Calculated properties

According to HSE06 on r2SCAN geometries, a Zn atom (bonded to 4 O; to 3 O without the defect; 3.68 Å from the defect) at interstitial H (charge -1; as a hydroxyl; nearest metals Zn at 2.4 Å, Ga at 2.4 Å, Ga at 2.8 Å, Ga at 3.4 Å and Ga at 3.6 Å) in a-InGaZnO₄ cooled at a rate of 270 × 10¹² K/s (remark: such values missed their lab check; a learned potential made the glass; metals trap two of the electrons, and in HSE06 such forms are almost never as stable as charge +1; includes a lasting rearrangement of the glass) has a quadrupole coupling C_Q of ⁶⁷Zn of 41.6 MHz.